Computed values

Calculations on an isolated Mo adatom on Mo-doped Cu(100) (25% substitution in the first layer) with transition-state theory on PBEsol (remark: not checked against measurements; a lower route may have been missed; the added element's arrangement is assumed) yield a rate per path of hopping in the easiest direction (25 °C) of 1.9e-05 s⁻¹, a rate per path of hopping in the easiest direction (100 °C) of 0.063 s⁻¹, a rate per path of hopping in the easiest direction (250 °C) of 650 s⁻¹ and a rate per path of hopping in the easiest direction (400 °C) of 110000 s⁻¹. With transition-state theory on RPBE with r2SCAN+rVV10's prefactor, we obtain for the Cu monomer on W(110) with a quarter of the first-layer atoms replaced by Au (remark: not checked against measurements; the added element's arrangement is assumed) a rate per path of hopping in the easiest direction (25 °C) of 300 s⁻¹, a rate per path of hopping in the easiest direction (100 °C) of 29000 s⁻¹, a rate per path of hopping in the easiest direction (250 °C) of 5.1e+06 s⁻¹ and a rate per path of hopping in the easiest direction (400 °C) of 9.1e+07 s⁻¹.